{"compound": "an O vacancy with added 2 H near the interface of amorphous SiO2 on monolayer MoS2", "system": "1.8 Å into the amorphous SiO2 from interface 1", "method": "HSE06+D3(BJ)", "remark": "one site in one model; not checked against measurements", "binding energy (positive if bound) relative to 2 separate atoms of interstitial H 5.1 Å into the amorphous SiO2 (Fermi level at mid-gap of monolayer MoS2) [eV]": 3.47, "binding energy (positive if bound) relative to 2 separate atoms of interstitial H 5.1 Å into the amorphous SiO2 (Fermi level at the CBM of monolayer MoS2) [eV]": 4.67}